Formula & Theory & Remark & Result \\
\hline
cubic Pd(111) on cubic Pt(111), coincidence cell 2 & r2SCAN+rVV10 & - & work of separation 3.71 J/m²; shortest distance across 2.54 Å; contact potential -0.555 eV \\
rhombohedral KPrS₂(10-14) on tetragonal BaTiO₃(210) & r2SCAN+rVV10 & - & work of separation 1.20 J/m²; shortest distance across 2.43 Å; interface dipole -0.110 eV \\
Pm-3m CoGa(110) on Pnma NiSi(001) & r2SCAN+rVV10 & - & work of separation 3.12 J/m²; shortest distance across 2.26 Å; contact potential 0.419 eV \\
P63/mmc Ta3AlC2(0001) on I-42d CuAlS2(101) & r2SCAN+rVV10 & this method failed a lab check: work of separation & work of separation 2.53 J/m² \\